DFT results

## NaHoSe2 (sodium holmium selenide) in R-3m, no. 166
r2SCAN+rVV10 results
remark: 4f levels left out
calculated band gap: 2.21 eV

## Mo8O15N in P1, wavelength: 555, thickness: 200
PBEsol, from the optical spectrum results
free-carrier plasma energy: 2.62 eV

## Ni-Pt compound Ni2Pt in Immm, no. 71
phonons alone in PBEsol, with the spins held in order, at 300 K results
ρ_ph(300 K): 3.55 uOhm cm
phonon-limited electron mean free path at 300 K: 38.7 nm

## Ti4GeN3 in P63/mmc
r2SCAN+rVV10 results
B_0: 230 GPa

## Be8Mg2SSe9 in P-4m2, no. 115
r2SCAN+rVV10 results
volume: 18.4 Å^3/atom

## BiGeTe3 in R-3, no. 148, temperature: 900, carriers: holes, doping: 19
strained cells' stresses (r2SCAN+rVV10) results
longitudinal elastic modulus (AMSET input): 43 GPa

## stannite Cu2HgSiTe4
r2SCAN+rVV10 results
calculated density: 6.53 g cm⁻³
energy relative to competing phases: 0 meV/atom
energy of cohesion: 3.11 eV/atom
experiment: density 6.551 g/cm³ (stannite, 300 K, X-ray)

## InNbO4 (indium niobium oxide) in P2/c, no. 13
DFT-r2SCAN results
net magnetization: 0.00 Bohr magnetons per atom

## Cs8Ta6O19 (cesium tantalum oxide) in I4/m, no. 87
DFT-r2SCAN results
calculated density: 5.87 g cm⁻³
energy relative to competing phases: -27 meV/atom
energy of cohesion: 6.02 eV/atom

## Cs2MgHgBr6 in Fm-3m, temperature: 600, bands: hse06, doping: 21
Boltzmann transport with scattering in proportion to the density of states (r2SCAN's bands fitted to HSE06's, with spin-orbit coupling) results
S (p-type, 10²¹ cm⁻³, 600 K, 1/τ ∝ DOS): 83 uV/K

## KTlRe2O8 (potassium thallium rhenium oxide) in I-4, no. 82
DFT-r2SCAN results
static k value: 7.3

## Ba3BiC4Cs4F3O12Se in Pm, no. 6
rev-vdW-DF2 results
calculated density: 4.51 g cm⁻³
energy relative to competing phases: 35 meV/atom

## Pt-Zn compound PtZn4 in I4/m, no. 87, (121) surface plane
DFT-r2SCAN results
specific surface energy: 1.00 J m⁻²

## Li2Zr2N3 (lithium zirconium nitride) in R-3m, no. 166
r2SCAN+rVV10 results
1064 nm reflectivity contrast between light polarizations: 53 points

## Sr3FeVReO9 in P63mc
DFT-r2SCAN results
volume: 12.2 Å^3/atom

## La-Cu-Al compound La2Cu3Al5 in P4mm, no. 99
DFT-r2SCAN results
calculated density: 5.24 g cm⁻³
energy relative to competing phases: 21 meV/atom
energy of cohesion: 4.21 eV/atom
total density of states (TDOS) at E_F: 0.41 per eV per atom